Calculated properties

formula & space group & case & functional & remark & result \\
\hline
hydroxylated monoclinic HfO$_2$ ($\bar{1}$11) facet with 2.3 terminal OH and 2.3 μ-OH groups per nm² & - & C atom (bonded to N and 2 C; C-N 1.35 Å, C-C 1.40 to 1.41 Å) of intact adsorbed benzotriazole, surface concentration Γ = 0.76 nm⁻² & r²SCAN on r²SCAN+rVV10 geometries & - & ground-state partial charge on C from Bader analysis 0.36 e; atoms-in-molecules (AIM) charge on C with the core vacancy present and its charge counted -0.79 e; Bader electrons gained by the adsorbate upon core-hole creation (overestimates the charge transfer) 0.11 \\
self-trapped-hole peroxide center with net charge +2 in amorphous In-Ga mixed oxide ([In]:[Ga] = 3:1) & - & no more than a few Å from an O site at the VB top that originally had one Ga–O bond of 1.90 Å and In–O bonds of 2.13 and 2.18 Å, Fermi level at E$_c$, defect-free film taken as zero & HSE06 (relaxed in HSE06) & a learned potential made the glass; not checked against measurements, and a related check on crystals missed; one site in one model; includes a lasting rearrangement of the glass & energy of formation for charge state +2 2.31 eV \\
Re substituting for Mo at the Σ5 (310)[001] symmetric tilt grain boundary in bcc Mo & - & Re at one atom per 0.31 nm² of GB, loading along the GB normal at 0 K, no Poisson relaxation, 52-site bicrystal cell, narrowest dimension 5.2 Å, GB separation 13 Å, strain from clean bicrystal length L$_0$, σ > 0 in tension & PBEsol & not fully relaxed & σ$_{nn}$(ε = 14.25%) 18.6 GPa; σ$_{nn}$(ε = 15%) 20.3 GPa \\
adsorbate-free Al (111) facet & - & C atom (bonded to 3 H and C) of intact adsorbed EtSH, surface concentration Γ = 0.91 nm⁻² & RPBE ΔSCF on r²SCAN+rVV10 geometries & not checked against measurements; the hole is probably overscreened in this small cell & core-level C 1s binding-energy shift (relative to C bonded to 3 H and C in gaseous EtSH, after adding the adsorbate-free surface's work function) -1.17 eV \\
perovskite CaTiO$_3$ with 3 Ti replaced by Zr in a supercell of 8 formula units & - & one SQS realization, zero-stress geometry, s.g. P1, a ≤ b ≤ c in pseudocubic notation & PBEsol on r²SCAN+rVV10 geometries & this method missed its lab check & optical dielectric constant along the a axis 5.40; high-frequency relative permittivity ε$_∞$ in the b direction 5.44; optical permittivity ε$_∞$ along c 5.42 \\
am-SiO$_2$ with a surface OH concentration of 4.1 per nm² & - & O atom (in a molecule with no bond to the surface; bonded to C and Si; accepting an H bond from O) of intact adsorbed SiMe3(OEt), surface concentration Γ = 0.69 nm⁻² & r²SCAN ΔSCF on r²SCAN+rVV10 geometries & not checked against measurements; one small patch, and a learned potential made the glass; the surface is metastable, as it has a lower form & core-level O 1s binding-energy shift (relative to O bonded to C and Si in gaseous SiMe3(OEt)) 0.24 eV; initial-state part of the O 1s shift (relative to O bonded to C and Si in gaseous SiMe3(OEt)) 1.05 eV; final-state (screening) part of the O 1s shift (relative to O bonded to C and Si in gaseous SiMe3(OEt)) -0.81 eV \\
hydrogenated amorphous silicon carbide (SiC:H) with 42% H (modelled as Si40C44H60) & - & one triplet O2 molecule, at one cell's lowest site, centred 2.45 Å from the nearest atom of the undisturbed glass, closest contact O to H 2.41 Å, at rest & r²SCAN+rVV10 & the glass is a bond-switching model; the search can miss sites where the gas takes an electron or reacts & net AIM charge on the molecule -0.04 e; molecular spin population as a fraction of that of the isolated molecule 0.99; intramolecular bond length 1.226 Å; largest single-atom displacement of the glass network 0.10 Å; glass strain energy 0.01 eV \\
antipolar o-ZrO$_2$ (Pbca) with 3.12% of cation sites occupied by Al and 3.12% by Ta & - & cell and ions relaxed to zero stress, single Zr$_{30}$AlTaO$_{64}$ SQS cell & r²SCAN+rVV10 & - & cell volume normalized per cation site 33.32 Å³ \\
amorphous indium gallium oxide with an atomic In:Ga ratio of 2:1 & - & In atom (neighbours O at 2.09, 2.14, 2.18, 2.26 and 2.31 Å; nearest metal Ga at 3.18 Å; 2.24 Å from the defect) at an O vacancy (charge +1; the missing O was bonded to 2 In and 1 Ga; nearest metals Ga at 1.8 Å, In at 2.2 Å, In at 2.6 Å, In at 3.2 Å and In at 3.4 Å) & LAK on r²SCAN geometries & not checked against measurements; a learned potential made the glass; it may ionize in a larger cell; the isotropic part lacks core polarization; this form is never the stable one in HSE06 & a$_{iso}$(¹¹⁵In) 696 MHz; ¹¹⁵In hyperfine interaction along the principal axis of weakest coupling 665 MHz; second-strongest principal hyperfine coupling to the indium-115 nucleus 668 MHz; ¹¹⁵In hyperfine coupling tensor principal component (largest in magnitude) 754 MHz \\
hydrogen interstitial (H_i) in amorphous In-Zn oxide with In:Zn = 2:1 & - & simulation cell of 168 atoms, sample ID 3 & DD-PBE0 + transition-state theory with r²SCAN prefactors & a learned potential made the glass; the activation energy is too high, to judge by measurements & base-10 logarithm of the defect diffusivity in cm²/s at 100 °C in the +1 charge state -24.0; base-10 logarithm of the defect diffusivity in cm²/s at 200 °C in the +1 charge state -19.4; base-10 logarithm of the defect diffusivity in cm²/s at 300 °C in the +1 charge state -16.3; base-10 logarithm of the defect diffusivity in cm²/s at 400 °C in the +1 charge state -14.2 \\
amorphous Ga2O3 & - & Ga atom (neighbours O at 1.87, 1.87, 1.89 and 1.92 Å; nearest metal Ga at 2.90 Å; 3.04 Å from the defect) at an O vacancy holding one H (charge 0; as H on metal; the missing O was bonded to 3 Ga; nearest metals Ga at 1.9 Å, Ga at 2.0 Å, Ga at 3.0 Å, Ga at 3.0 Å and Ga at 3.0 Å) & HSE06 on r²SCAN geometries & a learned potential made the glass; this form is never the stable one in HSE06 & site-projected s spin magnetisation (PAW sphere) 0.002 electrons; p spin population ρ$_p$ inside the atom's PAW sphere 0.000 electrons; d-orbital spin population in the atom's PAW sphere 0.001 electrons \\
bare (0001) face of ruthenium & - & reaction MoO2Br2 → MoO2Br* + Br*, slab cell with a surface area of 1.01 nm² & optB88-vdW//r²SCAN+rVV10 & not checked against measurements & final-state energy with products adsorbed, relative to reactants at infinite separation -3.67 eV \\
Al$_3$Pt$_2$ & P$\bar{3}$m1, #164 & no deviation from stoichiometry & PBEsol + transition-state theory with r²SCAN vibrations & the same calculation in r2SCAN missed its lab check on diffusion in compounds; a lower path may exist & Arrhenius activation energy of the basal-plane mass-transport diffusion coefficient of Al (not the tracer coefficient) at 300 °C 2.24 eV; log10 D of Al (D in cm²/s, net transport, not tracer) at 100 °C, perpendicular to the c axis -31.4; log10 D of Al (D in cm²/s, net transport, not tracer) at 300 °C, perpendicular to the c axis -20.8; log10 D of Al (D in cm²/s, net transport, not tracer) at 400 °C, perpendicular to the c axis -17.9 \\
gas-phase ion-pair process e⁻ + ZrCl$_3$(OCH$_2$CF$_3$) → ZrCl$_3$⁺ + OCH$_2$CF$_3$⁻ + e⁻ & - & - & ωB97M-V//ωB97X-D3(BJ) & not checked against measurements & 0 K thermochemical threshold energy 10.39 eV \\
Ir(C5H7O2)(CO) adsorbed on iridium (211) & - & acac: acetylacetonate & r²SCAN+rVV10//rev-vdW-DF2 & the same calculation in rev-vdW-DF2 missed its lab check & formation energy taking Ir(s), CH$_4$(g), H$_2$O(g) and H$_2$(g) as the reference states 4.92 eV \\
the reaction Al(CH3)3Cl* → Al(CH3)2Cl* + CH3* on W(110) & - & - & harmonic transition-state theory on r²SCAN+rVV10//rev-vdW-DF2 & the same calculation in rev-vdW-DF2 missed its lab check on barriers; the barrier may be far too high, as the path may not begin at the reactant's lowest pose; the path may not begin at the reactant's pose & log10 k$_b$ (s⁻¹ per site, unit coverages) at 300 °C -4.3 \\
Si–O bond cleavage in the silicon oxynitride cluster model Si(NH$_2$)$_3$-OSiH$_3$ by HF in aqueous solution & - & with 3 extra explicit water molecules and 1 M etchant, via an associative route & LC-ωPBE-D3(BJ)/SMD//B3LYP-D4 & this method missed its lab check & ΔG(separated reactants → adduct IM3) at 25 °C -66.0 kJ mol⁻¹; Gibbs free energy of the fourth transition state (Si-O bond cleavage) relative to the separated reactants at 25 °C 2.2 kJ mol⁻¹; Gibbs free energy of the product complex relative to the separated reactants at 25 °C -70.7 kJ mol⁻¹ \\
fluorinated α-Al$_2$O$_3$(0001) with 15.3×10¹⁴ F/cm² & - & reaction AlH* + F* + H2(g) → AlH2* + HF(g) at a top Al atom (originally bonded to 3 O and 3 F), A = 1.37 nm² per surface cell & RPBE//r²SCAN+rVV10 & not checked against measurements & energy of reaction for ligand uptake 1.70 eV \\
indium(III) phosphide (InP) & P6$_3$mc, #186 & glide on (10$\bar{1}$0) with slip vector 1/3[$\bar{1}$2$\bar{1}$0], d = 2.41 Å between the atomic planes on either side of the cut & r²SCAN & - & Burgers vector magnitude of the slip 4.169 Å \\
Ta$_3$PbS$_6$ & P6$_3$/mcm, #193 & r2SCAN lattice parameters and atomic positions & PBEsol + Boltzmann transport with a constant mean free path & the same calculation in r2SCAN missed its lab check; so anisotropic that a polycrystal's value can lie far from the mean & Hall carrier density at 295 K from the absolute value of the average Hall coefficient 0.554 ×10²² cm⁻³; μ$_H$(295 K) per nm of mean free path 2.95 cm²/Vs \\
ionization of the monoanion [VO$_2$F(OH)]⁻ to the dianion [VO$_3$F]²⁻ and H⁺ in aqueous media & - & - & DLPNO-CCSD(T)/CBS//B3LYP-D4 plus ωB97M-V/SMD solvation with no outer waters and a literature proton hydration energy & the same calculation in ωB97M-V/SMD missed its lab check; the method's mean absolute error on like measurements is 4.4 log units; a large T1 diagnostic & pK_a at 25 °C 15.1 \\
h-BN & P63/mmc & Ga on B's site & r²SCAN+rVV10 & - & Bader charge of the Ga atom in charge state 0 1.72 e; Bader charge of the Ga atom in charge state -2 1.17 e \\
gaseous Ti(NHMe)(OMe)3 & - & name: trimethoxo(methylamido)titanium & binary-encounter-Bethe (BEB) theory on Hartree-Fock orbitals with an ωB97M-V threshold & not checked against measurements; Hartree-Fock's electronic state may differ from DFT's & total electron ionization cross section at 70 eV 20.8 Å²; total electron ionization cross section at 100 eV 20.9 Å²; total electron ionization cross section at 200 eV 17.3 Å²; total electron ionization cross section at 500 eV 10.5 Å²; total electron ionization cross section at 1000 eV 6.44 Å² \\
amorphous InGaZnO$_4$ (a-InGaZnO$_4$) & - & O atom (bonded to 2 In and 2 Zn; 3.11 Å from the defect) at an O vacancy holding two H (charge 0; as two H on metals; the missing O was bonded to 3 In and 1 Zn; nearest metals Zn at 1.9 Å, In at 2.2 Å, In at 2.2 Å, In at 2.3 Å and Zn at 3.0 Å) & LAK on r²SCAN geometries & such values missed their lab check; a learned potential made the glass; the sign means little, as η is near 1 & nuclear quadrupole coupling constant C_Q of ¹⁷O -1.65 MHz \\